Simulation summary

crystal & space group & case & theory & remark & result \\
\hline
Si$_2$GeSn & P-3m1, trigonal & neutral silicon on the tin site, 32-atom simulation cell & LDA & - & computed gap between filled and empty levels 0.000 eV \\
BaRh$_2$Si$_9$ & P-1, triclinic & neutral rhodium vacancy (site 2 of 2), 48-atom simulation cell & HSE06 & - & computed gap between filled and empty levels 0.000 eV \\
TlMo$_2$O$_2$Cl$_7$ & P-1, triclinic & antimony-for-molybdenum substitution (5-fold site), 1/8 substitution & HSE06 & - & computed gap between filled and empty levels 2.292 eV; net spin moment of the cell 7 μB; largest spin moment on one atom 0.897 μB \\
elemental mercury & P6$_3$/mmc, hexagonal & substitutional cadmium atom (site 1 of 2), 25% Cd-doped & LDA & - & computed gap between filled and empty levels 0.000 eV \\
Ba2HgAsBi & Cc & neutral As vacancy, 30-atom cell & PBEsol & - & computed gap between filled and empty levels 0.000 eV \\
Ge$_7$Si$_7$C$_2$ & Cm, monoclinic & - & PBEsol & doubtful: it relaxed to a cell whose proportions differ from the given one's by over 8% & computed gap between filled and empty levels 0.000 eV \\
BZO & I4/mcm, tetragonal & lithium-for-zirconium substitution, 1/6 substitution & DD-RSH-CAM & - & computed gap between filled and empty levels 0.000 eV; net spin moment of the cell 3 μB; largest spin moment on one atom 0.666 μB \\
Ge2SSe & Cm & neutral Se vacancy (site 2 of 4), 48-atom cell & HSE06 & - & computed gap between filled and empty levels 0.000 eV \\
MgSn7O8 & I4mm & Al substituting for Sn (site 4 of 7), 1 in 14 & HSE06+D3(BJ) & - & computed gap between filled and empty levels 0.000 eV \\
Ti4AlN3 & P63/mmc & P substituting for N (site 2 of 2), 4.17% P & HISS & - & computed gap between filled and empty levels 0.000 eV \\
In$_2$Ga$_5$P$_2$As$_5$ & Imm2, orthorhombic & neutral arsenic vacancy (site 5 of 5), 28-atom simulation cell & r2SCAN & - & computed gap between filled and empty levels 0.000 eV \\
Pd$_3$ZnO$_6$ & Cmmm, orthorhombic & neutral palladium vacancy (6-fold site), 40-atom simulation cell & r²SCAN50 & - & computed gap between filled and empty levels 3.841 eV; net spin moment of the cell 4 μB; largest spin moment on one atom 0.819 μB \\
ZrSiO4 & I41/amd & Mo substituting for Zr, 1 in 6 & CAM-B3LYP & - & computed gap between filled and empty levels 0.000 eV; net spin moment of the cell 2 μB; largest spin moment on one atom 1.452 μB \\
In$_4$Se$_3$S & - & neutral indium vacancy (site 8 of 8) in a sheet, 32-atom simulation cell & PBEsol & - & computed gap between filled and empty levels 0.021 eV \\
Ag$_3$VS$_3$Se & R3m, rhombohedral & lead-for-silver substitution, 1/12 substitution & GAM & - & computed gap between filled and empty levels 0.000 eV \\
In$_3$GaAl$_2$As$_6$ & Pm, monoclinic & germanium-for-aluminum substitution (site 2 of 2), 1/4 substitution & PBEsol+D3 & - & computed gap between filled and empty levels 0.000 eV \\